With r2SCAN on HSE06 geometries, we obtain for Ta substituting for Zr (Ta_Zr) in monoclinic ZrO2 (space group P21/c, no. 14) (charge 0, spin 1/2, about C1 symmetry, nucleus: Zr with 7 O at 2.05 to 2.28 Å, 3.44 Å from the atom with the most spin) (remark: hardly checked against measurements for such a metal; the isotropic part lacks core polarization; in a test radical the isotropic part was over 25% off the all-electron value) a b(⁹¹Zr) (axial hf coupling, A∥ = a + 2b) of 0.64 MHz.